Simulation summary

1. CuInSb (Fmmm): vdW-DF-C09 E$_f$ 0.1 eV per atom